Compound & Space group & Case & Method & Remark & Result \\
\hline
dissociation of adsorbed HCOOH to adsorbed HCO and OH on the Mo(110) surface with N(CH3)2 preadsorbed at a coverage of 2.7 nm⁻² & - & 1.12 nm² surface supercell & RPBE//rev-vdW-DF2 & not checked against measurements & reaction energy with each species adsorbed separately -1.53 eV \\
α-alumina & R-3c & Al(i) defect, total spin moment of 1 μB in the 0 charge state and 0 μB in the -1 charge state, with a metastable structure in the 0 charge state & HSE06 & - & generalised configuration coordinate offset ΔQ between the 0 and -1 charge states 1.76 amu^½ Å; maximum atomic displacement between charge states 0 and -1 0.20 Å \\
bare GaN(10-10) & - & ordered monolayer of the thiol C7H8S (R-SH → RS* + H*, R = benzyl, H* on a surface anion), 3.04 molecules per nm², 1 per cell & r2SCAN+rVV10 on rev-vdW-DF2 geometries & this kind of calculation missed its lab check; such changes were mostly too negative & work function shift relative to the uncoated surface, from the vacuum potential step in the absence of band bending -1.09 eV \\
TaF4–F bond-breaking step TaF5* → TaF4* + F* on Al-terminated Al3Ta(110) with 7.2 CH3 nm⁻² preadsorbed & - & 1.4 nm² surface supercell & r2SCAN+rVV10//rev-vdW-DF2 & the same calculation in rev-vdW-DF2 missed its lab check on clean surfaces' barriers; an adsorbed state may be short-lived; the layer has a lower arrangement that the search missed; the saddle has no imaginary mode on a rigid slab; the layer rearranges into a lower form than its reference & barrier height from the adsorbed reactant to the transition state 0.28 eV \\
clean (0001) surface of cobalt & - & surface Co atom (bonded to 9 Co, and to Si of the adsorbate; level with the adsorbate-free surface's top heavy atom) beside the adsorbed product of the step SiH3(NiPr2) → SiH3* + NiPr2*, adsorbate coverage of 1.19 per nm² & r2SCAN ΔSCF on r2SCAN+rVV10 geometries & its lab check passed, but had no case like this; its calibration, in a metal, may not carry over; the product may have lower forms; about the mean of a spin-split line & Co 2p3/2 core-level binding energy relative to EF (calibrated against one experimental peak) 778.39 eV \\
amorphous oxide of Ga and Zn in the atomic ratio 1:1 & - & O atom (neighbours Ga at 1.81 Å (which has 4 O), Zn at 1.91 Å (4 O), Zn at 1.93 Å (4 O); 3.2 Å from the defect) at an O vacancy holding one H (charge +1; as H on metal; the missing O was bonded to 2 Ga and 1 Zn; nearest metals Ga at 1.8 Å, Ga at 1.9 Å, Zn at 2.6 Å, Zn at 2.9 Å and Ga at 3.3 Å) & HSE06 on r2SCAN geometries & such values missed their lab check; a learned potential made the glass & ¹⁷O NMR quadrupolar coupling parameter C_Q 5.42 MHz; EFG asymmetry parameter η 0.27 \\
heavily Tl-doped diamond (Fd-3m, doping concentration 2.8 × 10²¹ cm⁻³, 1.56% of C lattice sites) & - & periodically doped with neutral impurities, r2SCAN cell parameters from before doping, excluding SOC & TASK on r2SCAN geometries & not checked against measurements & doping-induced shift ΔE of the lowest sublevel of the split CB edge for minority-spin electrons 0.039 eV; spectral weight w of the lowest-lying sublevel of the minority-spin conduction-band edge 58 %; doping-induced conduction-band-edge shift ΔEc for the second-lowest split component (minority spin) 0.084 eV; minority-spin spectral weight of the second-lowest level of the split conduction band edge 28 % \\
3C-silicon carbide & - & v(Si)–C(Si) pair, 3C structure, net charge -1, Cs-symmetric geometry & r2SCAN & - & smallest bond length r(C–C) in the defect center 1.571 Å; total spin magnetic moment 3 Bohr magnetons \\
sphalerite-structure AlN:(In,Gd) with 4.17 at.% In and 4.17 at.% Gd relative to all cations & - & zero pressure, one Al44In2Gd2N48 SQS & LDA & not checked against measurements & cell parameter a 4.403 Å \\
interstitial-type O defect near the boundary of non-crystalline SiO2 on non-crystalline InGaZnO4 & - & a-InGaZnO4, distance to interface 1: 5.7 Å, bonded neighbors at q = +2: 1 In, 1 O, 1 Zn, at q = -2: 2 Ga, 1 In, 1 Zn & TASK & one site in one model; the glass itself may hold the carrier; the defect moves or rebonds away from this site; not converged with the cell's size; an unsure charge correction; its depth differs with its charge; the same calculation in HSE06 missed its lab check & +2/0 trap level above the valence band edge of amorphous InGaZnO4 0.25 eV \\
hydroxylated anatase TiO2(001) surface (4.7 terminal OH/nm²) & - & C atom (bonded to 3 H and N; one of 2 alike) of intact adsorbed 1,3-dimethylimidazol-2-ylidene, adsorbate coverage of 0.78 per nm² & PBEsol ΔSCF on r2SCAN+rVV10 geometries & the real surface's full reconstruction is left out; at best metastable, as a reacted form is lower & C 1s BE (vs. E_vac of the adsorbate-free surface, one-point calibration to experiment) 291.31 eV \\
Br/Cu(110) at a coverage of 8.4 atoms/nm² & - & recoil ejection of Br from the surface, outermost surface Br, 2-fold coordinated to Cu, one run after a 3.423 eV kick straight out along the normal, lateral cell area 0.72 nm², 0 K & r2SCAN molecular dynamics & may be off, as the trajectory didn't conserve energy well & force pulling the Br atom back toward the surface at 21.04 fs 1.32 eV/Å; force pulling the Br atom back toward the surface at 38.76 fs 1.29 eV/Å; force pulling the Br atom back toward the surface at 63.13 fs 1.10 eV/Å; force pulling the Br atom back toward the surface at 86.88 fs 0.87 eV/Å; force pulling the Br atom back toward the surface at 120.6 fs 0.64 eV/Å; force pulling the Br atom back toward the surface at 156.47 fs 0.30 eV/Å \\
amorphous oxide of Ga and Zn in the atomic ratio 2:1 & - & Ga atom (bonded to 4 O at 1.79 to 1.86 Å), pristine structure from quench run 8 & HSE06 on r2SCAN geometries & such values missed their lab check; a learned potential made the glass & ⁷¹Ga NMR quadrupolar coupling parameter C_Q 15.8 MHz \\
amorphous phase of Ta2O5 & - & reaction Ta-O + HBr → Ta-Br + H-O of one molecule with one Ta-O bond, one representative site, d(Ta–O) = 1.81 Å, ∠Ta–O–Ta = 141°, attacked Ta bound to 5 O, leaving O to 2 Ta & r2SCAN+rVV10 & a learned potential made the glass; other bonds change too; the molecule splits at another bond first; the attacked bond doesn't fully break; the search may have missed a lower form & ZPE correction to the reaction energy (from the gas-phase molecule and pristine glass) 0.17 eV \\
a-InGaZnO (In:Ga:Zn = 1:1:4) & - & O atom (bonded to 2 In and 2 Zn; 2.39 Å from the defect) at an O vacancy with one H 4.2 Å away (charge -1; as H on metal; the missing O was bonded to 1 In and 3 Zn; the metals nearest to the vacant site are Ga at 1.5 Å, In at 1.8 Å, Zn at 2.5 Å, Zn at 2.6 Å and Zn at 3.3 Å) & r2SCAN & such values missed their lab check; a learned potential made the glass; metals trap two of the electrons, and in HSE06 such forms are almost never as stable as charge +1 & ¹⁷O NMR quadrupolar coupling parameter C_Q -3.67 MHz; EFG asymmetry parameter η 0.51 \\
single Sb adatom on the Pd(111) surface & - & - & transition-state theory on RPBE with PBEsol's prefactor & the same calculation in r2SCAN+rVV10 missed its lab check on barriers; the slab's magnetism may be an artefact & hopping rate per path in the easiest direction at 25 °C 2.1e+10 s⁻¹; hopping rate per path in the easiest direction at 100 °C 5.3e+10 s⁻¹ \\
amorphous Ga2O3 & - & O atom (bonded to 3 Ga; 3.58 Å from the defect) at an O vacancy (charge +2; the missing O was bonded to 3 Ga; nearest metals Ga at 2.4 Å, Ga at 2.7 Å, Ga at 2.8 Å, Ga at 3.0 Å and Ga at 3.0 Å) & r2SCAN & such values missed their lab check; a learned potential made the glass & ¹⁷O NMR quadrupolar coupling parameter C_Q 5.43 MHz; EFG asymmetry parameter η 0.56 \\
the reaction Ni(CH2CHCH2)(Cp)* → Ni(cyclo[CCHCHCHCH])(CH2CHCH2)* + H* on Ni/Si-terminated NiSi(111) precovered with 1.9 (Cp) per nm² & - & 1.54 nm² cell & optB88-vdW//rev-vdW-DF2 & the same calculation in rev-vdW-DF2 missed its lab check on clean surfaces' barriers; the clean surface's cell may differ in width; it binds differently on the clean surface & transition-state energy relative to that on the clean surface, both referenced to the gas phase 0.04 eV \\
near-interface O vacancy in the nitrided SiO2/4H-SiC system on the polar (0001) and (000-1) faces & - & 5.4 Å into the amorphous SiO2 from interface 2, the C face, (000-1), of 4H-SiC against nitrided SiO2, at a site bonded to 2 Si, Fermi level at the VBM of 4H-SiC, against O2 molecules & HSE06 & one site in one model; the carrier is trapped on other atoms nearby; its rebonding leaves an atom further out short of a bond; not checked against measurements & formation energy of the defect with charge q = +1 4.27 eV \\
gas-phase addition Mo((CH3)3CN)2Cl2 + CH3OH → Mo((CH3)3CNH)((CH3)3CN)(CH3O)Cl2 & - & - & ωB97M-V//ωB97X-D3(BJ) & not checked against measurements & enthalpy barrier at 298 K with respect to the free reactants on the singlet potential energy surface 37.7 kJ/mol \\
wurtzite ZnO & P63mc & Ga on Zn's site next to N on O's site, charge 0, Cs symmetry, local vibrational mode: the 3rd highest of 4, mainly a stretch of Zn-N & PBEsol at r2SCAN's lattice & its lab check passed, but had no case like this; may lie within the host's longitudinal optical band & harmonic vibrational wavenumber 584 cm-1 \\
gaseous Co(acac)(CO) & - & name: (acetylacetonato)(carbonyl)cobalt & ωB97M-V//ωB97X-D3(BJ) & not checked against measurements; the double hybrid and the other functionals disagree; spin-contaminated & vertical electron affinity 0.27 eV; EA_adiab 0.58 eV \\
cubic scandium oxide & - & Ni(Sc) defect, site 8a, first coordination shell 6 × O, average site–O distance 2.12 Å & DD-RSH-CAM & this charge state isn't settled & r_min(Ni–O), charge state q = +3 1.90 Å; Δr(Ni) from the lattice site, q = +3 0.34 Å \\
reactant complex of the gas-phase ligand exchange Co(Me-amd)2 + Zn(C2H5)2 → Co(Me-amd)(C2H5) + Zn(Me-amd)(C2H5) & - & quartet; Me-amd: N,N'-dimethylacetamidinate & ωB97M-V//ωB97X-D3(BJ) & not checked against measurements & enthalpy change from the free reactants at 298 K -58.1 kJ/mol \\